Computed values

| formula | symmetry | case | functional | result |
|---|---|---|---|---|
| ScZrGa | I4mm | - | HSE06 hybrid DFT | atomic volume 21 A^3/atom |
| K2CaIBr3 | Cm | +3% uniaxial strain along [010], other dimensions held | r2SCAN meta-GGA | ⟨d_NN⟩ 3.072 Å; shortest I nearest-neighbour distance 3.112 Å; distance from I to its farthest first-shell neighbor 3.112 Å |
| CaMgSn | Pnma | - | PET-OMAD-S (machine-learned potential) | modulus of rigidity (Hill average) 27.19 GPa; aggregate Young's modulus Y (VRH) 66.65 GPa; Poisson's ratio ν_H in the Hill approximation 0.226; v_L (polycrystal) 4.456 km s⁻¹; transverse wave speed c_T in a polycrystalline solid 2.652 km s⁻¹; elastic Debye temperature θ_D 294.3 K |
| La2YScO8 | Cm | - | LC-ωPBE+SOC | energy relative to the composition-weighted average of LaYO4 and LaScO4 in their Cm forms 2.479 meV atom⁻¹ |
| MgGa2S3Se | P1 | - | HSE06 hybrid DFT | bulk modulus 40 GPa |
| Ti6PdCd | Pm-3 | - | rVV10 | atomic volume 17 A^3/atom |
| In4PAsSb2 | Amm2 | - | r2SCAN meta-GGA | unit-cell parameter a 4.439 Å; unit-cell parameter b 8.879 Å; unit-cell edge length c 12.59 Å; density ρ 5.414 g/cm3; ⟨d_NN⟩ 2.672 Å |
| Hf2Si | I4/mcm | - | TM | electronic DOS in a window of about ±0.2 eV centered on the Fermi energy 0.387 states/eV per atom |